Relaxed structures from a DFT study of Ar at the Σ5 (210)[001] symmetric tilt grain boundary in bcc Mo

They can include metastable forms and reference structures, such as a clean host or a free molecule. Learned potentials proposed many of the starting structures, and made any amorphous part.

A periodic cell (1 Ar and 146 Mo atoms), relaxed in r2SCAN with the first 21 atoms held:
147
Lattice="12.6031 0 0 0 7.0453 0 0 0 26.1918" pbc="T T T"
Mo 9.452 1.679 0
Mo 4.401 1.765 0.131
Mo 6.965 1.769 0.29
Mo 2.405 4.184 1.033
Mo 5.536 4.225 1.046
Mo 8.645 4.182 1.039
Mo 11.814 4.15 1.012
Mo 0.781 6.439 1.406
Mo 10.29 6.401 1.434
Mo 7.126 6.347 1.508
Mo 3.927 6.376 1.476
Mo 11.779 6.347 24.684
Mo 2.375 6.376 24.716
Mo 5.52 6.439 24.786
Mo 8.614 6.401 24.758
Mo 0.765 4.225 25.146
Mo 3.897 4.184 25.158
Mo 7.091 4.15 25.18
Mo 10.26 4.182 25.152
Mo 11.94 1.769 25.902
Mo 1.901 1.765 26.061
Mo 11.817 1.426 2.266
Mo 2.43 1.413 2.358
Mo 8.66 1.399 2.441
Mo 5.531 1.389 2.469
Mo 0.816 3.534 3.013
Mo 10.24 3.534 3.027
Mo 3.978 3.543 3.056
Mo 7.093 3.536 3.078
Mo 11.835 5.676 3.643
Mo 2.38 5.675 3.673
Mo 5.529 5.666 3.726
Mo 8.682 5.665 3.698
Mo 0.803 0.707 4.38
Mo 3.949 0.709 4.428
Mo 7.104 0.709 4.446
Mo 10.266 0.703 4.399
Mo 8.678 2.85 5.144
Mo 11.83 2.844 5.085
Mo 2.377 2.851 5.112
Mo 5.526 2.849 5.168
Mo 0.804 4.957 5.779
Mo 3.952 4.962 5.819
Mo 7.104 4.964 5.835
Mo 10.256 4.957 5.79
Mo 2.374 0.023 6.494
Mo 8.682 0.021 6.518
Mo 11.83 0.023 6.473
Mo 5.524 0.017 6.561
Mo 0.795 2.135 7.187
Mo 3.949 2.134 7.231
Mo 7.102 2.135 7.24
Mo 10.262 2.134 7.198
Mo 11.83 4.237 7.849
Mo 2.37 4.248 7.888
Mo 5.527 4.239 7.939
Mo 8.685 4.248 7.909
Mo 0.794 6.381 8.589
Mo 3.956 6.37 8.64
Mo 10.258 6.38 8.601
Mo 7.096 6.375 8.655
Mo 2.344 1.428 9.294
Mo 8.708 1.43 9.31
Mo 11.827 1.432 9.307
Mo 5.523 1.405 9.377
Mo 10.279 3.548 9.983
Mo 0.772 3.55 9.971
Mo 3.921 3.555 10.003
Mo 7.117 3.56 10.014
Mo 2.3 5.662 10.648
Mo 11.824 5.676 10.565
Mo 5.511 5.559 10.694
Mo 8.763 5.654 10.684
Mo 3.591 0.744 11.464
Mo 7.488 0.763 11.481
Mo 0.726 0.722 11.59
Mo 10.311 0.696 11.635
Mo 2.296 2.905 12.023
Mo 5.51 2.918 11.974
Mo 8.746 2.925 12.036
Mo 11.828 2.893 12.052
Ar 5.545 0.055 12.661
Mo 0.553 5.342 12.842
Mo 10.629 5.341 12.929
Mo 2.98 5.263 13.156
Mo 8.184 5.285 13.211
Mo 5.559 4.839 13.629
Mo 0.807 2.905 14.127
Mo 10.216 2.891 14.142
Mo 3.948 2.764 14.161
Mo 7.095 2.768 14.165
Mo 11.826 0.623 14.516
Mo 2.332 0.639 14.55
Mo 8.7 0.658 14.579
Mo 5.51 0.699 15.019
Mo 0.813 5.633 15.416
Mo 10.188 5.64 15.471
Mo 3.931 5.628 15.598
Mo 7.096 5.632 15.618
Mo 11.807 3.521 16.137
Mo 2.38 3.502 16.165
Mo 8.635 3.5 16.188
Mo 5.511 3.491 16.279
Mo 0.777 1.381 16.784
Mo 10.236 1.383 16.809
Mo 3.92 1.38 16.912
Mo 7.094 1.379 16.923
Mo 11.809 6.348 17.514
Mo 2.339 6.341 17.558
Mo 8.673 6.339 17.578
Mo 5.506 6.306 17.673
Mo 0.771 4.214 18.235
Mo 3.925 4.202 18.317
Mo 7.087 4.198 18.334
Mo 10.24 4.214 18.254
Mo 11.802 2.107 18.921
Mo 2.338 2.105 18.963
Mo 5.504 2.092 19.029
Mo 8.667 2.101 18.982
Mo 0.771 7.041 19.628
Mo 10.231 7.039 19.645
Mo 3.923 7.037 19.706
Mo 7.083 7.035 19.727
Mo 11.804 4.933 20.341
Mo 2.347 4.937 20.376
Mo 5.505 4.919 20.436
Mo 8.66 4.931 20.394
Mo 0.77 2.829 21.014
Mo 10.228 2.828 21.034
Mo 3.919 2.826 21.091
Mo 7.081 2.824 21.117
Mo 11.8 0.689 21.735
Mo 2.35 0.688 21.77
Mo 5.502 0.685 21.82
Mo 8.646 0.684 21.793
Mo 0.773 5.649 22.458
Mo 3.922 5.657 22.519
Mo 10.226 5.652 22.477
Mo 7.077 5.663 22.552
Mo 2.327 3.527 23.139
Mo 11.814 3.524 23.113
Mo 5.492 3.514 23.189
Mo 8.667 3.522 23.163
Mo 0.766 1.381 23.717
Mo 10.244 1.391 23.746
Mo 3.869 1.4 23.836
Mo 7.086 1.416 23.929

A periodic cell (1 Ar and 145 Mo atoms), relaxed in r2SCAN with the first 21 atoms held:
146
Lattice="12.6031 0 0 0 7.0453 0 0 0 26.1918" pbc="T T T"
Mo 9.452 1.679 0
Mo 4.401 1.765 0.131
Mo 6.965 1.769 0.29
Mo 2.405 4.184 1.033
Mo 5.536 4.225 1.046
Mo 8.645 4.182 1.039
Mo 11.814 4.15 1.012
Mo 0.781 6.439 1.406
Mo 10.29 6.401 1.434
Mo 7.126 6.347 1.508
Mo 3.927 6.376 1.476
Mo 11.779 6.347 24.684
Mo 2.375 6.376 24.716
Mo 5.52 6.439 24.786
Mo 8.614 6.401 24.758
Mo 0.765 4.225 25.146
Mo 3.897 4.184 25.158
Mo 7.091 4.15 25.18
Mo 10.26 4.182 25.152
Mo 11.94 1.769 25.902
Mo 1.901 1.765 26.061
Mo 11.831 1.421 2.272
Mo 2.436 1.408 2.368
Mo 8.672 1.395 2.446
Mo 5.539 1.389 2.481
Mo 0.823 3.529 3.026
Mo 10.254 3.528 3.037
Mo 3.983 3.538 3.069
Mo 7.104 3.528 3.081
Mo 2.394 5.668 3.701
Mo 5.543 5.656 3.736
Mo 8.7 5.656 3.711
Mo 11.852 5.671 3.658
Mo 0.82 0.698 4.399
Mo 3.962 0.696 4.44
Mo 10.284 0.692 4.41
Mo 7.121 0.696 4.457
Mo 2.398 2.836 5.139
Mo 11.853 2.834 5.101
Mo 5.543 2.839 5.186
Mo 8.701 2.837 5.154
Mo 0.827 4.937 5.802
Mo 3.971 4.947 5.847
Mo 7.122 4.944 5.845
Mo 10.281 4.941 5.812
Mo 2.4 0.002 6.548
Mo 8.707 0.005 6.534
Mo 11.865 0.006 6.501
Mo 5.545 0.004 6.566
Mo 0.829 2.113 7.226
Mo 10.283 2.108 7.223
Mo 3.978 2.108 7.259
Mo 7.127 2.111 7.263
Mo 2.409 4.215 7.941
Mo 8.711 4.219 7.921
Mo 11.865 4.221 7.893
Mo 5.559 4.219 7.96
Mo 0.835 6.344 8.619
Mo 10.293 6.357 8.628
Mo 3.975 6.349 8.684
Mo 7.129 6.359 8.662
Mo 11.865 1.409 9.329
Mo 2.403 1.388 9.386
Mo 5.549 1.389 9.401
Mo 8.715 1.398 9.364
Mo 0.825 3.544 10.009
Mo 7.152 3.52 10.037
Mo 10.284 3.531 9.993
Mo 3.996 3.512 10.052
Mo 11.86 5.644 10.601
Mo 8.722 5.658 10.649
Mo 2.496 5.635 10.749
Mo 5.629 5.649 10.735
Mo 0.876 0.759 11.433
Mo 10.247 0.727 11.53
Mo 3.964 0.607 11.69
Mo 7.081 0.663 11.654
Mo 11.82 2.779 12.045
Mo 8.7 2.835 12.05
Mo 2.352 2.88 12.056
Mo 5.564 2.885 12.069
Mo 10.168 5.165 12.753
Mo 7.63 5.297 13.015
Ar 0.054 5.917 13.084
Mo 5.061 5.302 13.221
Mo 2.513 5.153 13.445
Mo 0.793 2.79 14.134
Mo 3.913 2.838 14.144
Mo 7.033 2.884 14.134
Mo 10.241 2.888 14.127
Mo 8.633 0.619 14.514
Mo 5.523 0.667 14.558
Mo 2.362 0.739 14.675
Mo 11.711 0.757 14.726
Mo 10.104 5.639 15.42
Mo 6.985 5.651 15.49
Mo 0.754 5.647 15.569
Mo 3.896 5.661 15.559
Mo 8.6 3.514 16.147
Mo 2.323 3.54 16.194
Mo 5.453 3.52 16.176
Mo 11.775 3.551 16.159
Mo 0.739 1.417 16.837
Mo 3.893 1.402 16.838
Mo 7.051 1.39 16.82
Mo 10.194 1.389 16.79
Mo 8.623 6.35 17.521
Mo 11.766 6.353 17.545
Mo 2.314 6.362 17.558
Mo 5.477 6.358 17.556
Mo 10.189 4.22 18.234
Mo 0.742 4.227 18.267
Mo 3.904 4.219 18.286
Mo 7.047 4.219 18.268
Mo 8.615 2.11 18.942
Mo 11.769 2.119 18.938
Mo 2.329 2.113 18.958
Mo 5.48 2.113 18.958
Mo 0.745 0.009 19.645
Mo 10.188 0.004 19.627
Mo 3.913 0.007 19.676
Mo 7.053 0.006 19.671
Mo 2.334 4.948 20.366
Mo 5.487 4.939 20.384
Mo 8.624 4.943 20.362
Mo 11.773 4.947 20.353
Mo 0.751 2.839 21.024
Mo 10.196 2.837 21.024
Mo 3.909 2.837 21.066
Mo 7.055 2.835 21.073
Mo 11.778 0.697 21.741
Mo 2.342 0.697 21.763
Mo 5.489 0.697 21.787
Mo 8.621 0.696 21.771
Mo 0.759 5.657 22.464
Mo 3.914 5.664 22.503
Mo 7.058 5.672 22.523
Mo 10.204 5.659 22.47
Mo 2.321 3.535 23.133
Mo 8.655 3.534 23.145
Mo 11.802 3.527 23.111
Mo 5.486 3.527 23.165
Mo 0.759 1.385 23.719
Mo 10.231 1.396 23.742
Mo 3.866 1.406 23.826
Mo 7.078 1.424 23.913

A slab (1 Ar and 145 Mo atoms), relaxed in r2SCAN with the first 21 atoms held:
146
Lattice="12.6031 0 0 0 7.0453 0 0 0 38.36" pbc="T T F"
Mo 2.376 6.385 17.696
Mo 5.518 6.445 17.735
Mo 8.611 6.407 17.716
Mo 11.773 6.369 17.674
Mo 0.765 4.234 18.107
Mo 3.894 4.19 18.112
Mo 7.087 4.167 18.13
Mo 10.257 4.192 18.113
Mo 11.947 1.785 18.876
Mo 1.913 1.766 19.008
Mo 9.458 1.677 19.153
Mo 4.397 1.759 19.28
Mo 6.964 1.787 19.431
Mo 2.398 4.194 20.187
Mo 5.528 4.236 20.19
Mo 8.638 4.195 20.188
Mo 11.805 4.174 20.171
Mo 0.776 6.447 20.563
Mo 3.915 6.391 20.597
Mo 7.118 6.372 20.633
Mo 10.282 6.41 20.575
Ar 5.478 5.834 3.843
Mo 5.498 4.834 6.5
Mo 3.961 2.847 7.118
Mo 7.03 2.844 7.118
Mo 0.787 2.717 7.158
Mo 10.196 2.716 7.161
Mo 2.335 0.764 7.731
Mo 5.494 0.829 7.708
Mo 8.652 0.763 7.739
Mo 11.795 0.808 7.703
Mo 3.943 5.635 8.325
Mo 7.047 5.632 8.329
Mo 0.788 5.739 8.408
Mo 10.199 5.737 8.412
Mo 11.795 3.55 9.03
Mo 5.494 3.537 9.131
Mo 2.337 3.563 9.05
Mo 8.651 3.561 9.058
Mo 0.761 1.424 9.798
Mo 3.91 1.412 9.787
Mo 7.079 1.411 9.793
Mo 10.224 1.422 9.805
Mo 11.794 6.351 10.442
Mo 8.651 6.35 10.486
Mo 2.335 6.352 10.477
Mo 5.495 6.35 10.469
Mo 0.764 4.239 11.173
Mo 3.914 4.248 11.198
Mo 7.075 4.246 11.207
Mo 10.221 4.239 11.182
Mo 2.348 2.137 11.894
Mo 5.495 2.124 11.918
Mo 8.64 2.135 11.902
Mo 11.793 2.127 11.892
Mo 0.773 0.016 12.582
Mo 3.925 0.021 12.609
Mo 7.068 0.021 12.626
Mo 10.209 0.015 12.591
Mo 2.348 4.964 13.308
Mo 5.496 4.962 13.316
Mo 8.639 4.957 13.32
Mo 11.793 4.969 13.288
Mo 0.77 2.858 13.964
Mo 3.921 2.855 14.004
Mo 7.067 2.853 14.026
Mo 10.214 2.854 13.981
Mo 2.351 0.714 14.708
Mo 5.497 0.711 14.736
Mo 8.632 0.711 14.723
Mo 11.793 0.714 14.703
Mo 0.769 5.674 15.416
Mo 3.923 5.682 15.446
Mo 10.214 5.675 15.427
Mo 7.066 5.688 15.474
Mo 5.488 3.549 16.103
Mo 8.659 3.547 16.102
Mo 2.324 3.553 16.083
Mo 11.807 3.552 16.069
Mo 0.765 1.405 16.67
Mo 10.239 1.411 16.701
Mo 3.876 1.421 16.773
Mo 7.081 1.435 16.866
Mo 11.807 1.435 21.444
Mo 2.417 1.422 21.523
Mo 5.528 1.409 21.633
Mo 8.655 1.415 21.605
Mo 0.802 3.542 22.181
Mo 7.088 3.55 22.226
Mo 3.967 3.556 22.212
Mo 10.234 3.551 22.196
Mo 11.829 5.687 22.835
Mo 2.368 5.682 22.859
Mo 5.521 5.677 22.888
Mo 8.68 5.678 22.877
Mo 0.795 0.711 23.564
Mo 3.939 0.712 23.582
Mo 7.102 0.714 23.604
Mo 10.263 0.71 23.569
Mo 2.369 2.856 24.297
Mo 5.522 2.864 24.341
Mo 8.679 2.859 24.326
Mo 11.828 2.855 24.279
Mo 0.795 4.948 24.959
Mo 3.942 4.964 24.992
Mo 7.101 4.962 24.993
Mo 10.257 4.959 24.982
Mo 2.364 0.029 25.695
Mo 5.521 0.027 25.722
Mo 8.682 0.025 25.714
Mo 11.832 0.029 25.68
Mo 0.796 2.135 26.387
Mo 3.942 2.124 26.401
Mo 7.101 2.132 26.417
Mo 10.257 2.123 26.395
Mo 2.371 4.255 27.1
Mo 5.529 4.255 27.125
Mo 8.672 4.254 27.118
Mo 11.826 4.253 27.092
Mo 0.796 6.348 27.771
Mo 7.1 6.346 27.824
Mo 3.958 6.352 27.829
Mo 10.241 6.351 27.822
Mo 2.375 1.409 28.536
Mo 5.535 1.426 28.535
Mo 8.666 1.425 28.53
Mo 11.822 1.408 28.531
Mo 0.798 3.533 29.183
Mo 3.951 3.527 29.197
Mo 10.248 3.527 29.192
Mo 7.1 3.57 29.246
Mo 2.378 5.657 29.972
Mo 5.527 5.7 29.957
Mo 8.673 5.699 29.953
Mo 11.82 5.655 29.968
Mo 0.797 0.771 30.572
Mo 3.967 0.805 30.61
Mo 7.099 0.768 30.575
Mo 10.231 0.804 30.604
Mo 5.474 2.874 31.192
Mo 8.726 2.873 31.189
Mo 2.351 2.885 31.272
Mo 11.846 2.883 31.269
Mo 3.909 4.893 31.801
Mo 10.29 4.894 31.797
Mo 0.795 4.777 31.854

A slab (1 Ar and 145 Mo atoms), relaxed in r2SCAN with the first 21 atoms held:
146
Lattice="12.6031 0 0 0 7.0453 0 0 0 38.36" pbc="T T F"
Mo 2.376 6.385 17.696
Mo 5.518 6.445 17.735
Mo 8.611 6.407 17.716
Mo 11.773 6.369 17.674
Mo 0.765 4.234 18.107
Mo 3.894 4.19 18.112
Mo 7.087 4.167 18.13
Mo 10.257 4.192 18.113
Mo 11.947 1.785 18.876
Mo 1.913 1.766 19.008
Mo 9.458 1.677 19.153
Mo 4.397 1.759 19.28
Mo 6.964 1.787 19.431
Mo 2.398 4.194 20.187
Mo 5.528 4.236 20.19
Mo 8.638 4.195 20.188
Mo 11.805 4.174 20.171
Mo 0.776 6.447 20.563
Mo 3.915 6.391 20.597
Mo 7.118 6.372 20.633
Mo 10.282 6.41 20.575
Mo 5.481 4.863 6.501
Mo 8.651 4.861 6.497
Mo 0.768 2.693 7.139
Mo 3.972 2.865 7.113
Mo 7.067 2.87 7.06
Mo 10.162 2.868 7.109
Mo 2.329 0.792 7.703
Mo 5.486 0.787 7.721
Mo 8.65 0.786 7.716
Mo 11.809 0.793 7.7
Mo 7.067 5.639 8.32
Mo 3.933 5.657 8.335
Mo 10.203 5.659 8.33
Mo 0.767 5.75 8.42
Mo 2.341 3.553 9.048
Mo 11.796 3.554 9.044
Mo 5.494 3.531 9.12
Mo 8.642 3.53 9.116
Mo 0.767 1.428 9.794
Mo 3.904 1.416 9.778
Mo 7.067 1.398 9.782
Mo 10.232 1.417 9.771
Mo 2.331 6.349 10.459
Mo 5.479 6.35 10.503
Mo 8.656 6.35 10.497
Mo 11.806 6.35 10.455
Mo 0.767 4.24 11.176
Mo 3.912 4.248 11.189
Mo 10.224 4.249 11.18
Mo 7.067 4.25 11.216
Mo 2.346 2.128 11.891
Mo 5.497 2.128 11.915
Mo 8.637 2.128 11.91
Mo 11.792 2.127 11.886
Mo 0.77 0.018 12.575
Mo 3.926 0.021 12.603
Mo 7.066 0.026 12.628
Mo 10.208 0.02 12.59
Mo 2.346 4.964 13.306
Mo 5.496 4.954 13.329
Mo 8.637 4.955 13.322
Mo 11.792 4.964 13.296
Mo 0.768 2.857 13.96
Mo 3.921 2.855 13.999
Mo 7.066 2.85 14.026
Mo 10.214 2.856 13.978
Mo 2.351 0.713 14.714
Mo 5.496 0.711 14.736
Mo 8.633 0.708 14.724
Mo 11.792 0.712 14.699
Mo 0.769 5.675 15.411
Mo 3.923 5.681 15.441
Mo 10.214 5.674 15.427
Mo 7.065 5.685 15.47
Mo 5.485 3.544 16.111
Mo 8.659 3.546 16.102
Mo 2.324 3.555 16.085
Mo 11.808 3.55 16.071
Mo 0.764 1.406 16.666
Mo 10.239 1.411 16.7
Mo 3.874 1.421 16.77
Mo 7.081 1.432 16.865
Mo 11.81 1.434 21.439
Mo 2.417 1.425 21.523
Mo 5.527 1.41 21.633
Mo 8.656 1.414 21.603
Mo 0.805 3.547 22.187
Mo 3.967 3.559 22.213
Mo 7.087 3.553 22.23
Mo 10.234 3.55 22.198
Mo 11.829 5.688 22.83
Mo 2.368 5.685 22.856
Mo 5.521 5.679 22.888
Mo 8.68 5.678 22.872
Mo 0.796 0.714 23.562
Mo 3.939 0.716 23.584
Mo 7.101 0.716 23.602
Mo 10.261 0.711 23.574
Mo 2.37 2.858 24.299
Mo 5.522 2.861 24.339
Mo 8.679 2.86 24.323
Mo 11.828 2.854 24.273
Mo 0.795 4.957 24.969
Mo 3.944 4.967 24.993
Mo 7.101 4.967 25.005
Mo 10.257 4.959 24.978
Mo 2.365 0.025 25.694
Mo 5.52 0.021 25.725
Mo 8.685 0.023 25.709
Mo 11.829 0.03 25.671
Mo 0.794 2.132 26.383
Mo 3.944 2.132 26.408
Mo 7.102 2.131 26.414
Mo 10.257 2.131 26.389
Mo 5.523 4.243 27.125
Mo 2.38 4.252 27.109
Mo 8.669 4.253 27.12
Mo 11.827 4.254 27.082
Mo 0.812 6.353 27.795
Mo 3.959 6.352 27.84
Mo 7.088 6.353 27.845
Mo 10.238 6.353 27.802
Mo 2.388 1.42 28.519
Mo 5.523 1.433 28.506
Mo 8.661 1.42 28.527
Mo 11.827 1.401 28.516
Mo 0.798 3.534 29.177
Mo 10.251 3.533 29.182
Mo 3.951 3.555 29.255
Mo 7.096 3.558 29.259
Mo 5.523 5.756 29.88
Mo 11.827 5.642 29.977
Mo 2.358 5.66 29.963
Mo 8.691 5.662 29.968
Mo 0.805 0.789 30.576
Mo 3.964 0.796 30.598
Mo 7.082 0.797 30.601
Mo 10.243 0.787 30.582
Mo 5.522 2.693 31.182
Mo 2.314 2.866 31.183
Mo 8.736 2.868 31.187
Mo 11.826 2.875 31.241
Mo 0.807 4.865 31.797
Mo 10.246 4.862 31.801
Ar 5.516 3.84 33.864

A slab (1 Ar and 145 Mo atoms), relaxed in r2SCAN with the first 21 atoms held:
146
Lattice="12.6031 0 0 0 7.0453 0 0 0 38.36" pbc="T T F"
Mo 2.376 6.385 17.696
Mo 5.518 6.445 17.735
Mo 8.611 6.407 17.716
Mo 11.773 6.369 17.674
Mo 0.765 4.234 18.107
Mo 3.894 4.19 18.112
Mo 7.087 4.167 18.13
Mo 10.257 4.192 18.113
Mo 11.947 1.785 18.876
Mo 1.913 1.766 19.008
Mo 9.458 1.677 19.153
Mo 4.397 1.759 19.28
Mo 6.964 1.787 19.431
Mo 2.398 4.194 20.187
Mo 5.528 4.236 20.19
Mo 8.638 4.195 20.188
Mo 11.805 4.174 20.171
Mo 0.776 6.447 20.563
Mo 3.915 6.391 20.597
Mo 7.118 6.372 20.633
Mo 10.282 6.41 20.575
Mo 5.481 4.863 6.501
Mo 8.65 4.861 6.497
Mo 0.768 2.693 7.139
Mo 3.972 2.865 7.113
Mo 7.067 2.87 7.06
Mo 10.162 2.868 7.109
Mo 2.329 0.792 7.702
Mo 5.486 0.787 7.721
Mo 8.65 0.786 7.717
Mo 11.809 0.794 7.699
Mo 7.067 5.639 8.32
Mo 3.933 5.657 8.335
Mo 10.203 5.659 8.33
Mo 0.767 5.75 8.42
Mo 2.341 3.553 9.048
Mo 11.796 3.554 9.044
Mo 5.494 3.531 9.12
Mo 8.642 3.53 9.116
Mo 0.767 1.428 9.794
Mo 3.904 1.416 9.778
Mo 7.067 1.398 9.782
Mo 10.232 1.417 9.771
Mo 2.331 6.35 10.459
Mo 5.479 6.35 10.503
Mo 8.656 6.35 10.497
Mo 11.806 6.35 10.455
Mo 0.767 4.24 11.176
Mo 3.912 4.248 11.189
Mo 10.224 4.249 11.18
Mo 7.067 4.25 11.216
Mo 2.347 2.128 11.891
Mo 5.497 2.128 11.915
Mo 8.637 2.128 11.91
Mo 11.792 2.128 11.886
Mo 0.77 0.018 12.575
Mo 3.926 0.021 12.603
Mo 7.066 0.026 12.628
Mo 10.209 0.02 12.59
Mo 2.346 4.964 13.306
Mo 5.496 4.954 13.329
Mo 8.637 4.955 13.322
Mo 11.793 4.964 13.296
Mo 0.768 2.857 13.96
Mo 3.921 2.855 13.999
Mo 7.066 2.85 14.027
Mo 10.214 2.856 13.978
Mo 2.351 0.713 14.714
Mo 5.496 0.711 14.736
Mo 8.633 0.708 14.724
Mo 11.792 0.712 14.699
Mo 0.769 5.675 15.411
Mo 3.923 5.681 15.441
Mo 10.214 5.674 15.427
Mo 7.065 5.685 15.47
Mo 5.485 3.544 16.111
Mo 8.659 3.546 16.102
Mo 2.324 3.555 16.085
Mo 11.808 3.55 16.071
Mo 0.764 1.406 16.666
Mo 10.239 1.411 16.7
Mo 3.874 1.421 16.77
Mo 7.081 1.432 16.865
Mo 11.81 1.434 21.439
Mo 2.418 1.425 21.523
Mo 5.527 1.41 21.633
Mo 8.656 1.414 21.603
Mo 0.805 3.547 22.187
Mo 3.967 3.559 22.213
Mo 7.087 3.553 22.23
Mo 10.235 3.551 22.198
Mo 11.829 5.688 22.83
Mo 2.368 5.685 22.856
Mo 5.522 5.679 22.888
Mo 8.68 5.678 22.872
Mo 0.796 0.714 23.562
Mo 3.94 0.716 23.584
Mo 7.102 0.716 23.602
Mo 10.262 0.711 23.574
Mo 2.371 2.859 24.299
Mo 5.523 2.861 24.339
Mo 8.68 2.861 24.323
Mo 11.828 2.854 24.273
Mo 0.796 4.957 24.969
Mo 3.945 4.968 24.993
Mo 7.101 4.968 25.005
Mo 10.257 4.959 24.978
Mo 2.365 0.025 25.694
Mo 5.521 0.022 25.725
Mo 8.686 0.024 25.709
Mo 11.829 0.03 25.671
Mo 0.795 2.132 26.384
Mo 3.945 2.132 26.407
Mo 7.103 2.132 26.414
Mo 10.258 2.131 26.389
Mo 5.524 4.244 27.125
Mo 2.381 4.252 27.109
Mo 8.669 4.253 27.12
Mo 11.828 4.254 27.082
Mo 0.813 6.353 27.795
Mo 3.96 6.353 27.84
Mo 7.088 6.354 27.844
Mo 10.238 6.354 27.802
Mo 2.389 1.42 28.52
Mo 5.524 1.434 28.506
Mo 8.662 1.421 28.527
Mo 11.828 1.402 28.516
Mo 0.799 3.535 29.178
Mo 10.252 3.534 29.182
Mo 3.952 3.556 29.254
Mo 7.097 3.558 29.259
Mo 5.524 5.758 29.879
Mo 11.828 5.642 29.977
Mo 2.359 5.661 29.963
Mo 8.691 5.663 29.969
Mo 0.806 0.789 30.576
Mo 3.965 0.797 30.598
Mo 7.083 0.798 30.602
Mo 10.244 0.788 30.582
Mo 5.523 2.694 31.182
Mo 2.315 2.866 31.183
Mo 8.737 2.869 31.187
Mo 11.828 2.876 31.241
Mo 0.808 4.865 31.797
Mo 10.247 4.863 31.801
Ar 5.519 3.884 33.843

A slab (1 Ar and 146 Mo atoms), relaxed in r2SCAN with the first 21 atoms held:
147
Lattice="12.6031 0 0 0 7.0453 0 0 0 38.36" pbc="T T F"
Mo 2.376 6.385 17.696
Mo 5.518 6.445 17.735
Mo 8.611 6.407 17.716
Mo 11.773 6.369 17.674
Mo 0.765 4.234 18.107
Mo 3.894 4.19 18.112
Mo 7.087 4.167 18.13
Mo 10.257 4.192 18.113
Mo 11.947 1.785 18.876
Mo 1.913 1.766 19.008
Mo 9.458 1.677 19.153
Mo 4.397 1.759 19.28
Mo 6.964 1.787 19.431
Mo 2.398 4.194 20.187
Mo 5.528 4.236 20.19
Mo 8.638 4.195 20.188
Mo 11.805 4.174 20.171
Mo 0.776 6.447 20.563
Mo 3.915 6.391 20.597
Mo 7.118 6.372 20.633
Mo 10.282 6.41 20.575
Mo 5.481 4.863 6.501
Mo 8.65 4.861 6.497
Mo 0.768 2.693 7.139
Mo 3.972 2.865 7.113
Mo 7.067 2.87 7.06
Mo 10.162 2.868 7.109
Mo 2.328 0.792 7.703
Mo 5.486 0.786 7.721
Mo 8.65 0.786 7.717
Mo 11.809 0.793 7.7
Mo 7.067 5.638 8.32
Mo 3.933 5.657 8.335
Mo 10.203 5.659 8.33
Mo 0.767 5.75 8.42
Mo 2.341 3.553 9.048
Mo 11.796 3.554 9.044
Mo 5.493 3.53 9.12
Mo 8.642 3.53 9.116
Mo 0.767 1.428 9.794
Mo 3.904 1.416 9.778
Mo 7.067 1.398 9.782
Mo 10.232 1.417 9.771
Mo 2.331 6.349 10.46
Mo 5.479 6.35 10.503
Mo 8.656 6.35 10.497
Mo 11.806 6.35 10.455
Mo 0.767 4.24 11.176
Mo 3.912 4.248 11.189
Mo 10.224 4.249 11.18
Mo 7.067 4.25 11.216
Mo 2.346 2.128 11.891
Mo 5.497 2.128 11.915
Mo 8.637 2.128 11.91
Mo 11.792 2.127 11.886
Mo 0.77 0.018 12.575
Mo 3.926 0.021 12.603
Mo 7.065 0.026 12.628
Mo 10.208 0.02 12.59
Mo 2.346 4.964 13.306
Mo 5.496 4.954 13.329
Mo 8.637 4.955 13.322
Mo 11.792 4.964 13.296
Mo 7.066 2.85 14.027
Mo 0.768 2.857 13.96
Mo 3.921 2.855 13.999
Mo 10.214 2.856 13.978
Mo 2.351 0.713 14.714
Mo 5.496 0.711 14.736
Mo 8.633 0.708 14.724
Mo 11.792 0.712 14.699
Mo 0.769 5.675 15.411
Mo 3.923 5.681 15.441
Mo 10.214 5.675 15.427
Mo 7.065 5.685 15.47
Mo 5.486 3.545 16.111
Mo 8.659 3.547 16.103
Mo 2.324 3.555 16.086
Mo 11.808 3.551 16.071
Mo 0.764 1.406 16.666
Mo 10.239 1.411 16.7
Mo 3.874 1.421 16.77
Mo 7.082 1.432 16.865
Mo 11.807 1.435 21.444
Mo 2.417 1.422 21.524
Mo 5.528 1.409 21.633
Mo 8.655 1.414 21.605
Mo 0.802 3.542 22.18
Mo 7.088 3.549 22.226
Mo 3.967 3.557 22.212
Mo 10.234 3.552 22.196
Mo 11.829 5.687 22.836
Mo 2.368 5.682 22.859
Mo 5.521 5.677 22.888
Mo 8.68 5.678 22.877
Mo 0.795 0.711 23.564
Mo 3.939 0.712 23.582
Mo 7.102 0.714 23.604
Mo 10.263 0.709 23.569
Mo 2.369 2.856 24.297
Mo 5.522 2.863 24.341
Mo 8.679 2.859 24.326
Mo 11.828 2.854 24.279
Mo 0.795 4.948 24.96
Mo 3.942 4.964 24.992
Mo 7.101 4.962 24.993
Mo 10.257 4.959 24.981
Mo 2.364 0.029 25.695
Mo 5.521 0.026 25.722
Mo 8.683 0.025 25.715
Mo 11.832 0.029 25.681
Mo 0.797 2.134 26.387
Mo 3.942 2.124 26.401
Mo 7.101 2.132 26.416
Mo 10.257 2.122 26.394
Mo 2.371 4.255 27.1
Mo 5.529 4.255 27.125
Mo 8.672 4.254 27.118
Mo 11.826 4.253 27.093
Mo 0.795 6.348 27.773
Mo 7.102 6.346 27.823
Mo 10.242 6.349 27.823
Mo 3.958 6.352 27.829
Mo 2.375 1.409 28.536
Mo 5.537 1.426 28.535
Mo 8.667 1.423 28.529
Mo 11.822 1.407 28.532
Mo 0.797 3.534 29.182
Mo 3.951 3.527 29.196
Mo 10.25 3.528 29.188
Mo 7.1 3.57 29.244
Mo 2.379 5.657 29.971
Mo 5.527 5.7 29.958
Mo 8.674 5.695 29.958
Mo 11.819 5.654 29.975
Mo 0.8 0.77 30.571
Mo 3.967 0.805 30.612
Mo 7.097 0.766 30.573
Mo 10.235 0.806 30.598
Mo 5.476 2.875 31.192
Mo 8.729 2.874 31.19
Mo 2.351 2.882 31.271
Mo 11.842 2.885 31.273
Mo 0.8 4.78 31.85
Mo 3.912 4.894 31.799
Mo 10.273 4.867 31.821
Ar 9.875 5.884 34.477
